PtAl2 (Fm-3m), N trapped at a vacancy of Al, N next to 4 Al, one Pt atom moved from its own site to a site of Al
functional: PBEsol on rescaled r2SCAN geometries
remark: not checked against measurements; a lower, broken-up form of the interstitial isn't counted
binding energy of interstitial N to the vacancy (positive if they attract, without zero-point energy): 1.12 eV
binding energy of interstitial N to the vacancy (positive if they attract, with zero-point energy from r2SCAN): 1.12 eV

iridium (No. 225), N bound to a monovacancy, N coordinated by 3 Ir
functional: PBEsol on rescaled r2SCAN geometries
remark: not checked against measurements
binding energy of interstitial N to the vacancy (positive if they attract, without zero-point energy): 0.99 eV
binding energy of interstitial N to the vacancy (positive if they attract, with zero-point energy from r2SCAN): 1.03 eV

scandium trialuminide (No. 221), nitrogen trapped by the scandium vacancy, N with 4 Al and 1 Sc neighbors
functional: RPBE on rescaled r2SCAN geometries
remark: not checked against measurements
binding energy of interstitial N to the vacancy (positive if they attract, without zero-point energy): 0.23 eV
binding energy of interstitial N to the vacancy (positive if they attract, with zero-point energy from r2SCAN): 0.23 eV

aluminum (No. 225), N bound to a monovacancy, N coordinated by 4 Al
functional: r2SCAN+rVV10 on rescaled r2SCAN geometries
remark: not checked against measurements; a site further from the vacancy may bind it more
binding energy of interstitial N to the vacancy (positive if they attract, without zero-point energy): -0.01 eV
binding energy of interstitial N to the vacancy (positive if they attract, with zero-point energy from r2SCAN): -0.01 eV

rhodium (No. 225), N bound to a monovacancy, N coordinated by 5 Rh
functional: PBEsol on rescaled r2SCAN geometries
remark: not checked against measurements
binding energy of interstitial N to the vacancy (positive if they attract, without zero-point energy): 0.97 eV
binding energy of interstitial N to the vacancy (positive if they attract, with zero-point energy from r2SCAN): 0.96 eV

TiSi (Pnma), N trapped at a vacancy of Si, N next to 5 Ti
functional: RPBE on rescaled r2SCAN geometries
remark: not checked against measurements
binding energy of interstitial N to the vacancy (positive if they attract, without zero-point energy): 2.38 eV
binding energy of interstitial N to the vacancy (positive if they attract, with zero-point energy from r2SCAN): 2.38 eV

CuAl2 (I4/mcm), N trapped at a vacancy of Cu, N next to 4 Al
functional: r2SCAN+rVV10 on rescaled r2SCAN geometries
remark: not checked against measurements
binding energy of interstitial N to the vacancy (positive if they attract, without zero-point energy): 0.24 eV
binding energy of interstitial N to the vacancy (positive if they attract, with zero-point energy from r2SCAN): 0.25 eV

Co (P63/mmc), N trapped at a vacancy, ferromagnetic, N next to 5 Co
functional: PBEsol on rescaled RPBE geometries
remark: not checked against measurements
binding energy of interstitial N to the vacancy (positive if they attract, without zero-point energy): 0.54 eV
binding energy of interstitial N to the vacancy (positive if they attract, with zero-point energy from RPBE): 0.55 eV

Ru$_{2}$Al$_{3}$ (No. 139), nitrogen trapped by the ruthenium vacancy, N coordinated by 5 Al
functional: PBEsol on rescaled r2SCAN geometries
remark: not checked against measurements
binding energy of interstitial N to the vacancy (positive if they attract, without zero-point energy): 1.02 eV
binding energy of interstitial N to the vacancy (positive if they attract, with zero-point energy from r2SCAN): 1.03 eV

molybdenum (No. 229), N bound to a monovacancy, N coordinated by 5 Mo
functional: r2SCAN
remark: not checked against measurements
binding energy of interstitial N to the vacancy (positive if they attract, without zero-point energy): 1.98 eV
binding energy of interstitial N to the vacancy (positive if they attract, with zero-point energy): 1.99 eV

iridium monosilicide (No. 62), nitrogen trapped by the iridium vacancy, N with 3 Si and 1 Ir neighbors
functional: r2SCAN
remark: not checked against measurements
binding energy of interstitial N to the vacancy (positive if they attract, without zero-point energy): 1.69 eV
binding energy of interstitial N to the vacancy (positive if they attract, with zero-point energy): 1.70 eV